First-principles data

compound	space group	functional	remark	B/G	P-wave velocity V<sub>P</sub> [km s⁻¹]	shear-wave speed c<sub>s</sub> [km s⁻¹]	average sound velocity [km s⁻¹]	T<sub>D</sub> [K]	κ<sub>min</sub> [W/mK]
Sr3RuN3	P63/m	DFT-r2SCAN	metallic, and in good metals electrons carry most of the heat	1.73	4.86	2.77	3.08	340	0.79
NiPd<sub>2</sub>B	No. 51	DFT-r2SCAN	metallic, and in good metals electrons carry most of the heat	3.69	5.22	2.33	2.63	346	1.1
Cu<sub>3</sub>Ga<sub>3</sub>Te<sub>4</sub>Se<sub>2</sub>	No. 9	r²SCAN+rVV10	-	2.12	4.13	2.22	2.48	253	0.56
C<sub>10</sub>H<sub>12</sub>F<sub>6</sub>FeN<sub>4</sub>O<sub>6</sub>S<sub>2</sub>	No. 2	r²SCAN+rVV10	-	2.01	3.42	1.87	2.09	277	0.79